Simulation summary

Formula & Space group & Theory & Result \\
\hline
monoclinic SrZnWO$_{5}$ & C2/c & PET-OMat-S (machine-learned potential) & Hill-averaged shear modulus G$_{H}$ 35.41 GPa; Young's modulus (Voigt–Reuss–Hill average) 94.35 GPa; Poisson's ratio (Hill) 0.332; polycrystalline longitudinal sound velocity 4.827 km s⁻¹; transverse wave speed c$_{T}$ in a polycrystalline solid 2.420 km s⁻¹; Debye temperature derived from elastic moduli 332.9 K \\
orthorhombic Tl$_{2}$PdCl$_{3}$Br & Amm2 & MACE-MPA-0 (machine-learned potential) & Hill-averaged shear modulus G$_{H}$ 5.48 GPa; Young's modulus (Voigt–Reuss–Hill average) 14.09 GPa; Poisson's ratio (Hill) 0.285; polycrystalline longitudinal sound velocity 1.955 km s⁻¹; transverse wave speed c$_{T}$ in a polycrystalline solid 1.072 km s⁻¹; Debye temperature derived from elastic moduli 108.9 K \\
γ′-TiNi$_{3}$ & - & EAM (force field) & Hill-averaged shear modulus G$_{H}$ 60.04 GPa; Young's modulus (Voigt–Reuss–Hill average) 157.7 GPa; elastic stiffness coefficient c$_{11}$ 183.9 GPa; elastic stiffness coefficient c$_{12}$ 119.5 GPa; elastic stiffness coefficient c$_{44}$ 91.00 GPa; Poisson's ratio (Hill) 0.314 \\
monoclinic Al$_{3}$InSnO$_{8}$ & Cm & PBEsol & Hill-averaged shear modulus G$_{H}$ 69.49 GPa; Young's modulus (Voigt–Reuss–Hill average) 181.2 GPa; max. Γ phonon freq. (computed cell) 825.2 cm-1; mixing energy relative to In$_{4}$SnO$_{8}$ and Al$_{4}$SnO$_{8}$ in the C2/m structure 17.76 meV per atom; Poisson's ratio (Hill) 0.304; polycrystalline longitudinal sound velocity 7.129 km s⁻¹ \\
tetragonal LaAg$_{4}$Zn$_{2}$ & I4/mmm & PET-OMat-S (machine-learned potential) & Hill-averaged shear modulus G$_{H}$ 21.36 GPa; Young's modulus (Voigt–Reuss–Hill average) 58.79 GPa; elastic stiffness coefficient c$_{11}$ 109.9 GPa; elastic stiffness coefficient c$_{12}$ 82.91 GPa; elastic stiffness coefficient c$_{13}$ 45.90 GPa; elastic stiffness coefficient c$_{33}$ 144.3 GPa \\
orthorhombic Zr$_{2}$Zn$_{2}$Al$_{3}$In & Fmmm & PET-OMat-S (machine-learned potential) & Hill-averaged shear modulus G$_{H}$ 66.58 GPa; Young's modulus (Voigt–Reuss–Hill average) 161.6 GPa; max. Γ phonon freq. (computed cell) 324.4 cm-1; mixing energy relative to ZrZnAl$_{2}$ and ZrZnIn$_{2}$ in the P4/mmm structure 26.96 meV per atom; Poisson's ratio (Hill) 0.214; polycrystalline longitudinal sound velocity 5.559 km s⁻¹ \\
tetragonal Sr$_{5}$S$_{4}$Te & I4/m & PET-MAD-S 1.6 (machine-learned potential) & Hill-averaged shear modulus G$_{H}$ 31.13 GPa; Young's modulus (Voigt–Reuss–Hill average) 76.83 GPa; elastic stiffness coefficient c$_{11}$ 101.9 GPa; elastic stiffness coefficient c$_{12}$ 26.72 GPa; elastic stiffness coefficient c$_{13}$ 17.41 GPa; elastic stiffness coefficient c$_{33}$ 106.3 GPa \\
cubic MgV$_{3}$N & Pm$\bar{3}$m & SevenNet-0 (machine-learned potential) & Hill-averaged shear modulus G$_{H}$ 66.82 GPa; Young's modulus (Voigt–Reuss–Hill average) 183.5 GPa; elastic stiffness coefficient c$_{11}$ 364.6 GPa; elastic stiffness coefficient c$_{12}$ 179.3 GPa; elastic stiffness coefficient c$_{44}$ 53.56 GPa; Poisson's ratio (Hill) 0.373 \\